DFT results

Task: estimate the HSE result for a C dangling bond (backed by three C, a C on a Si site of the top layer) with As in place of the C near the interface of SiO2 on the polar faces of 4H-SiC (model 4) (in the 4H-SiC, 1.1 Å away from interface 1 with SiO2, Si face (0001)) (remark: one site in one model).
Answer: net spin moment (charge state -2) 0.00 μB, length of the As atom's shortest bond, to C (charge state -2) 2.026 Å and intrinsic atomic orbital (IAO) charge of the As atom (charge state -2) 0.12 e